Calculated properties

Ti2Zr2Hf3N7 in No. 12, iron-on-titanium substitution, 25% Fe-doped
functional: HSE06
density of states within about 0.4 eV of the Fermi level: 0.246 states/eV per atom
spin polarisation near the Fermi level: -3.49 %
net spin moment of the cell: 4.049 μB
largest spin moment on one atom: 3.430 μB

Si2CN4 in No. 41, nickel-on-carbon substitution, 12.5% Ni-doped
functional: HSE06
calculated widest gap near the Fermi level: 3.035 eV
calculated gap between filled and empty levels: 2.676 eV

CrRb3H6(110) in No. 225, 6.2 Å thick
functional: HISS
largest spin moment on one atom: 2.433 μB

HfKO3(010) in No. 15, 11.4 Å thick
functional: rMS-RPBEl
ionization energy: 1.9 eV

VTi2ScO6 in No. 146, neutral titanium interstitial, 40-atom host supercell
functional: r2SCAN+rVV10
remark: doubtful
density of states within about 0.4 eV of the Fermi level: 0.291 states/eV per atom
spin polarisation near the Fermi level: -66.16 %
net spin moment of the cell: 4.028 μB
largest spin moment on one atom: 2.036 μB

InGa5P2As4 in Cm, neutral In-on-Ga antisite (site 2 of 5), 36-atom cell, from the pure elements
functional: HSE06
remark: doubtful: it includes the strain energy of another functional's geometry
formation energy: 0.4 eV

CrB-type NbB in No. 63, phosphorus-on-boron substitution, 1-in-14 replacement
functional: HSE06
substitution energy: 0.8 eV

Bi8In7Hf in No. 5, widely separated impurity pair
functional: PBEsol
density of states within about 0.4 eV of the Fermi level: 0.491 states/eV per atom

Ti2ScLiO6 in No. 26, zinc-on-lithium substitution, 1-in-4 replacement
functional: r2SCAN
calculated widest gap near the Fermi level: 3.521 eV
calculated gap between filled and empty levels: 0.000 eV

Sn2Pd in No. 225, neutral interstitial oxygen atom, 24-atom host supercell
functional: r2SCAN
largest shift of a host atom: 0.192 Å

SnLa6P2Se3 in No. 2, tellurium-on-selenium substitution (site 1 of 2), 1-in-9 replacement
functional: HSE06
remark: doubtful: it includes the strain energy of another functional's geometry
substitution energy: 1.0 eV

PtCaBa(001) in No. 129, 16.1 Å thick
functional: MACE-MPA-0 (machine-learned potential)
surface energy: 0.3 J/m²